Simulation summary

chalcopyrite InAuSe2 by DFT-r2SCAN => computed bandgap 0.00 eV
ReNiBa2O6 [Fm-3m] by DFT-r2SCAN => E_f -2.31 eV per atom
InSbBr6 [C2] by r2SCAN+rVV10 => E_f -0.82 eV per atom
LaMoO4 [P21/c] by r2SCAN+rVV10 => V/N 13.2 Å^3/atom